monoclinic Hf2Mo2C3 in C2/m, #12; r²SCAN; nearest neighbours (Mo–C) 2.10 Å; nearest neighbours (Hf–C) 2.23 Å
orthorhombic NaInGeS4 in Cmcm, #63; r2SCAN+rVV10; nearest neighbours (Ge–S) 2.21 Å; nearest neighbours (In–S) 2.46 Å; nearest neighbours (Na–S) 2.82 Å
orthorhombic Sc2PdB6 in Pbam, #55; r²SCAN; nearest neighbours (B–B) 1.70 Å; nearest neighbours (Pd–B) 2.30 Å; nearest neighbours (Sc–B) 2.49 Å
orthorhombic Nb4SiC2 in Cmcm, #63; r²SCAN; nearest neighbours (Nb–C) 2.15 Å; nearest neighbours (Nb–Si) 2.52 Å
orthorhombic TaRh6Ga5 in Cmmm, #65; r²SCAN; nearest neighbours (Rh–Ga) 2.59 Å; nearest neighbours (Ta–Rh) 2.65 Å
tetragonal MgPt2Al9 in I41/amd, #141; r²SCAN; nearest neighbours (Pt–Al) 2.59 Å; nearest neighbours (Al–Al) 2.63 Å; nearest neighbours (Mg–Al) 3.19 Å
AlBr3 in P21/c; r2SCAN+rVV10; nearest neighbours (Al–Br) 2.24 Å
Fe2CrAl in P4/mmm; r²SCAN; nearest neighbours (Fe–Cr) 2.45 Å; nearest neighbours (Fe–Al) 2.55 Å
Sr2ScTaS6 in P21/c; r²SCAN; nearest neighbours (Ta–S) 2.43 Å; nearest neighbours (Sc–S) 2.54 Å; nearest neighbours (Sr–S) 2.97 Å
monoclinic CsTlHgSe2 in P2/c, #13; r2SCAN+rVV10; nearest neighbours (Hg–Se) 2.49 Å; nearest neighbours (Tl–Se) 2.96 Å; nearest neighbours (Cs–Se) 3.60 Å
orthorhombic Zr2TiIn3 in Cmmm, #65; r²SCAN; nearest neighbours (Zr–Ti) 3.05 Å; nearest neighbours (In–In) 3.06 Å
tetragonal CaAuZnSi2 in I-4m2, #119; r²SCAN; nearest neighbours (Si–Si) 2.32 Å; nearest neighbours (Au–Si) 2.53 Å; nearest neighbours (Zn–Si) 2.53 Å; nearest neighbours (Ca–Si) 3.18 Å
monoclinic FeNi8B2 in C2/m, #12; r²SCAN; nearest neighbours (Ni–B) 2.02 Å; nearest neighbours (Fe–Ni) 2.33 Å
orthorhombic (NH4)(N3) in Pmna, #53; r2SCAN+rVV10; nearest neighbours (N–H) 1.03 Å; nearest neighbours (N–N) 1.17 Å
monoclinic Tl3PaNp2S6 in C2/m, #12; r2SCAN+rVV10; nearest neighbours (Pa–S) 2.76 Å; nearest neighbours (Np–S) 2.81 Å; nearest neighbours (Tl–S) 3.22 Å
trigonal AgNiPuO6 in P-31c, #163; r2SCAN+U; nearest neighbours (Pu–O) 2.00 Å; nearest neighbours (Ni–O) 2.01 Å; nearest neighbours (Ag–O) 2.20 Å
DyPd2Sn in Fm-3m; r²SCAN; nearest neighbours (Dy–Pd) 2.92 Å; nearest neighbours (Pd–Sn) 2.92 Å
orthorhombic BaIn2Ga in Amm2, #38; r²SCAN; nearest neighbours (Ga–Ga) 2.77 Å; nearest neighbours (In–Ga) 2.88 Å; nearest neighbours (In–In) 3.00 Å; nearest neighbours (Ba–In) 3.40 Å; nearest neighbours (Ba–Ga) 3.48 Å
rhombohedral Tl2MgHgI6 in R3, #146; r2SCAN+rVV10; nearest neighbours (Hg–I) 2.76 Å; nearest neighbours (Mg–I) 2.77 Å; nearest neighbours (Tl–I) 3.39 Å
tetragonal CoFeRhSe4 in P4122, #91; r²SCAN; nearest neighbours (Co–Se) 2.39 Å; nearest neighbours (Fe–Se) 2.42 Å; nearest neighbours (Rh–Se) 2.48 Å
Sr2Pd3Zn4Al in P-4m2; r²SCAN; nearest neighbours (Pd–Zn) 2.56 Å; nearest neighbours (Zn–Al) 2.60 Å; nearest neighbours (Sr–Pd) 3.25 Å
BaRh2Si9 in C2/c; r²SCAN; nearest neighbours (Si–Si) 2.35 Å; nearest neighbours (Rh–Si) 2.40 Å; nearest neighbours (Ba–Si) 3.28 Å
Mg30CdZnO32 in P4/mmm; r²SCAN; nearest neighbours (Mg–O) 2.00 Å; nearest neighbours (Zn–O) 2.12 Å; nearest neighbours (Cd–O) 2.23 Å
tetragonal Mg2AuGaSe4 in I-42m, #121; r2SCAN+rVV10; nearest neighbours (Ga–Se) 2.41 Å; nearest neighbours (Mg–Se) 2.56 Å; nearest neighbours (Au–Se) 2.63 Å